Simulation summary

When the Nb-Ru compound Nb3Ru (P4/mmm, No. 123) is calculated with OFR2, the density of electronic states g(E) within roughly 0.2 eV on either side of the Fermi level is 0.661 states/eV per atom and the Fermi velocity averaged over the Fermi surface is 4.548 10⁵ m/s. We ran PBEsol on BeMn3O6 (beryllium manganese oxide) (R3, No. 146) and found that its min. optical phonon freq. at Γ (imag. as negative) is 249.1 cm-1.